DFT results

compound  space group  method  remark  mean electronic relative permittivity  long-wavelength refractive index (mean over directions)
Cd2PbSe2S2  Fmm2  r²SCAN  doubtful  7.494  2.737